GaSc2AlN4 (Pmmm) / SevenNet-0 (machine-learned potential) / bulk modulus K 226 GPa
NbMo3CN3 (P3m1) / r2SCAN meta-GGA / formation energy from the elements -0.63 eV/atom
hexagonal BN, +1.5% shear strain between [1-100] and [0001] / r²SCAN+rVV10 / average nearest-neighbor distance 1.444 angstrom / minimum distance from B to its nearest neighbors 1.444 angstrom / distance from boron to the furthest atom in its first coordination sphere 1.444 angstrom
Sr3Lu4O9 (R3) / SevenNet-0 (machine-learned potential) / Hill shear modulus 53.06 GPa / Young's modulus E in the Hill approximation 138.2 GPa / elastic tensor component C11 205.2 GPa / elastic tensor component C12 95.21 GPa / elastic tensor component C13 57.63 GPa / elastic tensor component C33 218.2 GPa
Sc2GaN3 (I4/mmm) / HSE06 hybrid DFT / length of lattice vector a 3.140 angstrom / unit-cell edge length c 13.16 angstrom / volumetric mass density 5.162 g/cm^3 / average nearest-neighbor distance 2.142 angstrom / minimum distance from N to its nearest neighbors 2.140 angstrom / distance from nitrogen to the furthest atom in its first coordination sphere 2.296 angstrom
bct Sn (I4/mmm) / HSE06 hybrid DFT / calculated band gap 0.00 eV [experiment: Sn (α): band gap 0.0 eV (0 K, direct)]
Ca2HgO3 (R-3m) / r2SCAN meta-GGA (remark: doubtful: two programs disagree under PBEsol) / effective mass of electrons 0.89 m₀
Ga2Te5 (C2/m) / r²SCAN+D3(BJ) / formation energy from the elements -0.28 eV/atom